First-principles data

We ran LC-ωPBE-D3(BJ)/SMD//B3LYP-D4 on Si-C bond scission in Si(OH)F2-CH3 (low-k SiCOH cluster model) by aqueous F⁻ in the presence of NH4⁺ (associative reaction path, 1 M etchant as a preformed complex, 3 added explicit waters) (remark: this method missed its lab check) and found that its relative Gibbs energy of the pre-reactive complex (25 °C, separated reactants as zero) is 16.5 kJ mol⁻¹, its free energy of the Si–F bond-forming transition state TS1 relative to the isolated reactants at 25 °C is 37.1 kJ mol⁻¹, its ΔG for forming the first intermediate, an adduct, from the separate reactants at 25 °C is 17.2 kJ mol⁻¹, its G(TS2) − G(separated reactants) at 25 °C (TS2: Si–O formation + 2 H transfers) is 128.9 kJ mol⁻¹, its Gibbs free energy of the second intermediate (adduct) relative to the separated reactants at 25 °C is 117.7 kJ mol⁻¹ and its relative free energy of TS3 (2 H transfers, 25 °C, isolated reactants = 0) is 128.7 kJ mol⁻¹.

When N(CH3)2-precovered (3.6 nm⁻²), Al-terminated Al3Ta(110) with adsorbed Al(CH3)3 (lateral cell area: 1.4 nm²) is calculated with r2SCAN+rVV10//rev-vdW-DF2 (remark: the same calculation in rev-vdW-DF2 missed its lab check on clean surfaces; it may split as it lands; an adsorbed state may be short-lived; it binds differently on the clean surface), the weakening of adsorption relative to the clean surface (positive if weaker) is 0.82 eV.

When CH3CH adsorbed on the Al/Cu-terminated (101) surface of θ-CuAl2 is calculated with rev-vdW-DF2 (remark: this method missed its lab check), the ΔE_form (ref. CH4(g) and H2(g)) is 1.75 eV.

When gaseous Nb(O)H(OiPr)2⁻ (doublet, anion of: hydridodiisopropoxooxoniobium) is calculated with ωB97X-D3(BJ), the Hirshfeld charge of the niobium atom is 0.59 e, the net Hirshfeld charge on the single-atom oxygen ligand of the central niobium is -0.54 e, the net Hirshfeld charge on the single-atom hydrogen ligand of the central niobium is -0.23 e, the least positive Hirshfeld charge on one isopropoxo ligand is -0.44 e, the most positive Hirshfeld charge on one isopropoxo ligand is -0.38 e and the net Hirshfeld spin population at the Nb site is 0.85.

We ran binary-encounter-Bethe (BEB) theory on Hartree-Fock orbitals with an ωB97M-V threshold on gaseous SnEtCl (name: chloro(ethyl)tin) (remark: this method missed its lab check) and found that its peak electron-impact TICS is 13.1 Å².

When the HCl* to Cl* + H* step over Si-terminated NiSi2(111) pre-covered by Ni at 15.6 per nm² (lateral cell area: 1.15 nm²) is calculated with r2SCAN+rVV10//rev-vdW-DF2 (remark: the same calculation in rev-vdW-DF2 missed its lab check on clean surfaces' barriers; it binds differently on the clean surface), the transition-state energy relative to that on the clean surface, both referenced to the gas phase is -0.49 eV.

We ran r2SCAN-D4//ωB97X-D3(BJ) on the gas-phase reaction Ru(acac)2(CO) + SiH3NHSiH3 → RuH(N(SiH3)2)(acac)2(CO) (second reactant: a molecular model of an imide bridge; surface modeled: silicon nitride; acac: acetylacetonate) (remark: not checked against measurements; a species has a lower, rearranged form; the path may end in a higher isomer of the product) and found that its ΔH_r(T = 298 K) is 64.4 kJ mol⁻¹.

When a PtSSe (S-Pt-Se from the bottom) on HfS2 bilayer sliding from AbC AbC to AbC BcA stacking (stacking listed bottom to top, anions in uppercase, layers strained to a common in-plane lattice constant) is calculated with HSE06-D3(BJ) on r2SCAN+rVV10 geometries (remark: not checked against measurements), the change in the electrostatic potential step (top vacuum minus bottom vacuum) is 91.7 mV and the switchable P_2D (half the absolute change in vertical dipole per area) is 0.406 pC/m.

When a Cl atom (in Cl3Sn; bonded to Sn; accepting an H bond from O; one of 3 alike) of reacted SnCl4 (split into Cl3Sn (on Si) and Cl (on Si)) on (2×1)-reconstructed Si(100) surface with one Si–OH and one Si–H per dimer, all Si–OH on the same side of the row (at a coverage of 0.85/nm²) is calculated with PBEsol ΔSCF on r2SCAN+rVV10 geometries (remark: its lab check passed, but had no case like this; the surface is metastable, as it has a lower form; other products may be lower), the Cl 2p3/2 binding energy (referenced to the vacuum level of the adsorbate-free surface, calibrated to one measured line) is 203.35 eV.

When SiH3CH3(ads) → SiH2CH3(ads) + H(ads) on Si-terminated Mo3Si(110), PF3-precovered at 3.7 nm⁻² (lateral cell area: 1.35 nm²) is calculated with RPBE//rev-vdW-DF2 (remark: not checked against measurements; the layer rearranges into a higher form than its reference, and a lower one may exist), the ΔE_r (each adsorbed species calculated separately) is -0.02 eV.

We ran optB88-vdW//rev-vdW-DF2 on (CH3)2NNH2(ads) on Mo(110) precovered with cyclopentadienyl (Cp) groups at 2.3 per nm² (lateral cell area: 1.75 nm²) (remark: the same calculation in rev-vdW-DF2 missed its lab check on clean surfaces; the clean surface's cell may differ in width) and found that its weakening of adsorption relative to the clean surface (positive if weaker) is 0.58 eV.

When the gas-phase ion-pair formation e⁻ + RhCp(NH3) → Rh(NH3)⁺ + Cp⁻ + e⁻ is calculated with CCSD(T)//ωB97X-D3(BJ) (remark: not checked against measurements), the thermochemical threshold at 0 K is 7.88 eV.